Task: estimate the r2SCAN result for the (211) surface of cubic BaTiO3 (terminated by a half-occupied layer of O over BaTiO).
Answer: change in distance of the outermost O atoms from the slab midplane on relaxation 0.35 Å